Simulation summary

Q: What does r2SCAN+rVV10 with HSE06 band edges give for a tetragonal LiOH(001)/cubic Si(100) junction?
A: The VBO (LiOH relative to Si) is -1.41 eV and the CBO (LiOH relative to Si) is 3.66 eV.

Q: What does r2SCAN with HSE06 band edges give for the interface between PtSi and AlGaSb2(001) (remark: this method failed a lab check: a barrier's change between two contacts on one III–V crystal; this method failed a lab check: a barrier's change between two nitrides or other such compounds on Si or Ge)?
A: The n-type Schottky barrier height is 0.494 eV and the p-type Schottky barrier height is 0.354 eV.

Q: What does r2SCAN+rVV10 give for Fm-3m ErSb(100) on Fm-3m LiH(100) (remark: this method failed a lab check: work of separation)?
A: The W_sep is 0.527 J/m².

Q: What does HSE06 + spin-orbit coupling give for the interface of Ga0.875Al0.125Sb with In0.125Al0.875As0.5625Sb0.4375 on GaSb(001)?
A: The CBO (In0.125Al0.875As0.5625Sb0.4375 relative to Ga0.875Al0.125Sb) is 0.0759 eV, the VBO (Ga0.875Al0.125Sb relative to In0.125Al0.875As0.5625Sb0.4375) is 0.533 eV, the computed energy gap of Ga0.875Al0.125Sb is 0.716 eV and the computed energy gap of In0.125Al0.875As0.5625Sb0.4375 is 1.33 eV.

Q: What does r2SCAN+rVV10 with HSE06 band edges give for P-6m2 NbN(10-12) on I-42m Cu2ZnSiTe4(001) (remark: this method failed a lab check: a barrier's change between two metals on one substrate)?
A: The n-type Schottky barrier height is 0.445 eV and the p-type Schottky barrier height is 0.433 eV.

Q: What does r2SCAN+rVV10 give for P-3m1 SiTe2(0001) on C2/c BiVO4(110) (remark: this method failed a lab check: work of separation)?
A: The W_sep is 0.280 J/m².

Q: What does r2SCAN+rVV10 give for Cmcm YSi(001) on Fm-3m VN(100), fit 2?
A: The W_sep is 1.53 J/m², the shortest interatomic distance across the interface is 2.32 angstrom and the ΔΦ (YSi relative to VN) is -0.548 eV.

Task: estimate the r2SCAN+rVV10 result for cubic ScPd3(111)/hexagonal Zr(0001).
Answer: W_sep 4.09 J/m², shortest interatomic distance across the interface 2.76 angstrom and ΔΦ (ScPd3 relative to Zr) 0.132 eV